DFT results

| Compound | Symmetry | Functional | Result |
|---|---|---|---|
| WOF3 | C2 | r²SCAN+U+rVV10 | maximum atomic magnetic moment μ$_{max}$ 0.39 μB; saturation magnetisation μ_0M_s 0.18 T; FM stabilisation energy against the most favourable competing order 3 meV per magnetic atom |
| NbFeO$_{4}$ | No. 109 | r2SCAN | maximum atomic magnetic moment μ$_{max}$ 3.87 μB; saturation magnetisation μ_0M_s 0.00 T; FM stabilisation energy against the most favourable competing order -122 meV per magnetic atom |
| Hg$_{2}$Gd | No. 191 | r2SCAN | maximum atomic magnetic moment μ$_{max}$ 7.32 μB; saturation magnetisation μ_0M_s 1.22 T; spin polarization ratio at the Fermi energy (absolute value) 26 %; FM stabilisation energy against the most favourable competing order 5 meV per magnetic atom |
| NaCu3Fe4O12 | Im-3 | r2SCAN | maximum atomic magnetic moment μ$_{max}$ 2.91 μB; saturation magnetisation μ_0M_s 0.77 T; spin polarization ratio at the Fermi energy (absolute value) 17 %; FM stabilisation energy against the most favourable competing order 91 meV per magnetic atom |
| MnRa$_{2}$O$_{4}$ | No. 42 | r2SCAN | maximum atomic magnetic moment μ$_{max}$ 2.40 μB; saturation magnetisation μ_0M_s 0.00 T; FM stabilisation energy against the most favourable competing order -2 meV per magnetic atom |
| V$_{2}$Na$_{3}$Te$_{2}$O$_{12}$ | No. 1 | r2SCAN | maximum atomic magnetic moment μ$_{max}$ 0.59 μB; saturation magnetisation μ_0M_s 0.04 T; FM stabilisation energy against the most favourable competing order 1 meV per magnetic atom |
| U2O5 | Cmcm | r²SCAN+U | maximum atomic magnetic moment μ$_{max}$ 0.87 μB; saturation magnetisation μ_0M_s 0.00 T; FM stabilisation energy against the most favourable competing order -5 meV per magnetic atom |
| HfUN$_{2}$ | No. 131 | r2SCAN | maximum atomic magnetic moment μ$_{max}$ 1.35 μB; saturation magnetisation μ_0M_s 0.40 T; spin polarization ratio at the Fermi energy (absolute value) 40 %; FM stabilisation energy against the most favourable competing order 25 meV per magnetic atom |